Relaxed structures from a DFT study of these cases:
- cleavage on the (10-10) plane of Si (P63/mmc); hexagonal-diamond structure
- the (10-10) surface of Si (P63/mmc); hexagonal-diamond structure, cut between atomic planes 2.21 Å apart

They can include metastable forms, forms that only their symmetry keeps from distorting, and reference structures, such as a clean host or a free molecule. Many lattices were held, and may come from another functional. Learned potentials proposed many of the starting structures, and made any amorphous part.

A slab (24 Si atoms), relaxed in r2SCAN with the first 8 atoms held:
24
Lattice="3.8291 0 0 0 6.3368 0 0 0 30.2" pbc="T T F"
Si 0 3.958 12.882
Si 0 6.327 12.882
Si 1.914 0.789 13.988
Si 1.914 3.158 13.988
Si 1.914 3.958 16.198
Si 1.914 6.327 16.198
Si 0 0.789 17.304
Si 0 3.158 17.304
Si 0 0.037 6.183
Si 0 4.214 6.708
Si 1.914 0.743 7.316
Si 1.914 3.099 7.339
Si 1.914 3.966 9.575
Si 1.914 6.329 9.551
Si 0 0.778 10.667
Si 0 3.148 10.673
Si 0 0.001 19.519
Si 0 3.968 19.513
Si 1.914 0.787 20.635
Si 1.914 3.15 20.611
Si 1.914 4.017 22.846
Si 1.914 0.036 22.87
Si 0 2.902 23.477
Si 0 0.742 24.003

A slab (48 Si atoms), relaxed in r2SCAN with the first 16 atoms held:
48
Lattice="3.8291 0 0 0 12.6737 0 0 0 30.2" pbc="T T F"
Si 0 3.958 12.882
Si 0 6.327 12.882
Si 0 10.294 12.882
Si 0 12.663 12.882
Si 1.914 0.789 13.988
Si 1.914 3.158 13.988
Si 1.914 7.126 13.988
Si 1.914 9.495 13.988
Si 1.914 3.958 16.198
Si 1.914 6.327 16.198
Si 1.914 10.294 16.198
Si 1.914 12.663 16.198
Si 0 0.789 17.304
Si 0 3.158 17.304
Si 0 7.126 17.304
Si 0 9.495 17.304
Si 0 0.035 6.178
Si 0 6.372 6.178
Si 0 4.215 6.706
Si 0 10.551 6.706
Si 1.914 0.74 7.312
Si 1.914 3.097 7.336
Si 1.914 7.077 7.312
Si 1.914 9.433 7.336
Si 1.914 6.328 9.55
Si 1.914 12.665 9.55
Si 1.914 3.965 9.572
Si 1.914 10.302 9.572
Si 0 0.777 10.666
Si 0 3.147 10.672
Si 0 7.114 10.666
Si 0 9.484 10.672
Si 0 0.002 19.52
Si 0 3.969 19.513
Si 0 6.339 19.52
Si 0 10.306 19.513
Si 1.914 0.788 20.636
Si 1.914 3.151 20.614
Si 1.914 7.124 20.636
Si 1.914 9.488 20.614
Si 1.914 0.039 22.874
Si 1.914 4.019 22.85
Si 1.914 6.376 22.874
Si 1.914 10.356 22.85
Si 0 2.901 23.48
Si 0 9.238 23.48
Si 0 0.744 24.008
Si 0 7.081 24.008
